Calculated properties

ordered Zr0.5Ti0.5SnS4 in P2/m, #10, S-site Te (TeS) (next to 2 Sn and 1 Zr), 1 in every 16 substituted / r²SCAN+SOC (remark: doubtful: it includes the strain energy of another functional's geometry) / substitution energy: 0.91 eV
SrPtCu4 in P-6m2, Au substituting for Cu (6-fold site), 1 in 24 / DFT (PBEsol) / substitution energy: -0.48 eV
SrZnBiF in P4/nmm, Si substituting for Bi, 1 in 8 / DFT (r2SCAN) / substitution energy: 0.41 eV
V3Sn in P4/mmm, #123, Sn-site Pb (Pb(Sn)), 1 in every 8 substituted / DFT (r2SCAN) / substitution energy: 1.12 eV